First-principles data

Task: estimate the DFT-r2SCAN result for Ca2In3MgZn8 (P-4m2, tetragonal) (remark: doubtful).
Answer: mean density of states in a window of roughly ±0.4 eV centred on EF 0.356 states/eV per atom

Task: estimate the rMS-RPBEl result for W_Ti in L12 titanium trialuminide (Pm-3m, cubic) (12.5% W doping).
Answer: mean density of states in a window of roughly ±0.4 eV centred on EF 0.566 states/eV per atom

Q: What does DFT-r2SCAN give for Ti3AlP (Cmcm)?
A: The mean density of states in a window of roughly ±0.4 eV centred on EF is 0.775 states/eV per atom, the G_Hill is 60.73 GPa, the VRH Young's modulus is 155.9 GPa, the Poisson's ratio from the Hill-averaged bulk and shear moduli is 0.284, the longitudinal wave velocity of the polycrystalline aggregate is 7.093 km s⁻¹ and the polycrystalline transverse sound velocity is 3.897 km s⁻¹.

Task: estimate the optB88-vdW result for CuMgY (P-62m, hexagonal).
Answer: mean density of states in a window of roughly ±0.4 eV centred on EF 0.829 states/eV per atom

Q: What does DFT-PBEsol give for V_Pd[0] (site 2 of 4) in AlMn2Pd9 (P4/mmm, tetragonal) (48 atoms/cell)?
A: The mean density of states in a window of roughly ±0.4 eV centred on EF is 0.847 states/eV per atom, the spin polarization near the Fermi level is 9.30 %, the total spin magnetic moment of the cell is 33.91 Bohr magnetons and the maximum local spin moment is 3.889 Bohr magnetons.

Task: estimate the DFT (LDA) result for MgPdSi2Sr (I-4m2, tetragonal).
Answer: mean density of states in a window of roughly ±0.4 eV centred on EF 0.355 states/eV per atom

Task: estimate the DFT (LDA) result for Sb_Ge (next to 2 Ge and 2 Sn) in ordered Sn1.5Ge2.5C (Imm2, orthorhombic) (site fraction 1/25).
Answer: mean density of states in a window of roughly ±0.4 eV centred on EF 0.204 states/eV per atom

Task: estimate the HSEsol result for V_Zn[0] (8-fold site) in AlCa2Ga4Zn3 (P-4m2, tetragonal) (30 atoms/cell).
Answer: mean density of states in a window of roughly ±0.4 eV centred on EF 0.279 states/eV per atom

Task: estimate the DFT-HSE06 result for Cd2CsRbSb2 (P4mm, tetragonal).
Answer: mean density of states in a window of roughly ±0.4 eV centred on EF 0.084 states/eV per atom

Task: estimate the DFT-PBEsol result for Li_Ge in Cu2Sb-type manganese aluminum germanide (site fraction 1/8).
Answer: mean density of states in a window of roughly ±0.4 eV centred on EF 0.427 states/eV per atom, spin polarization near the Fermi level -21.79 %, total spin magnetic moment of the cell 15.03 Bohr magnetons and maximum local spin moment 1.968 Bohr magnetons

Q: What does HSE12s+SOC give for La3NiAl5 (P31m)?
A: The mean density of states in a window of roughly ±0.4 eV centred on EF is 0.463 states/eV per atom.

Task: estimate the DFT-PBEsol result for V_Mo[0] (site 3 of 3) in AlMo5Nb6 (C2/m, monoclinic) (24 atoms/cell).
Answer: mean density of states in a window of roughly ±0.4 eV centred on EF 0.725 states/eV per atom